Computed values

LDA predicts that hexagonal Mg₃PtGa₃Ge₂ (space group P6̄2m) (remark: doubtful: it includes the strain energy of another functional's geometry) has a formation energy of -0.4 eV/atom.

r2SCAN predicts that monoclinic HfReSe₃Te (space group Pm) (remark: doubtful: it includes the strain energy of another functional's geometry) has a formation energy of -0.6 eV/atom.

r2SCAN-L gives monoclinic Zr₃Pd₂Si₄ (space group C2/m) a formation energy of -0.8 eV/atom.

r2SCAN predicts that Sc9Al3O2 (space group P-3m1) has a formation energy of -1.2 eV/atom.

SCAN predicts that Pb2Cd2S3Se (space group Pmm2) has a formation energy of -0.5 eV/atom.

HSE06 gives tetragonal Pt₂NiAl₃ (space group P4/mmm) (remark: doubtful: it includes the strain energy of another functional's geometry) a formation energy of -1.0 eV/atom.

r2SCAN gives rhombohedral BGa₃Al₃Sb₇ (space group R3m) a formation energy of -0.1 eV/atom.

HSE06 gives tetragonal Hf₈NiCu₃ (space group P4/mmm) (remark: doubtful: it includes the strain energy of another functional's geometry) a formation energy of -0.2 eV/atom.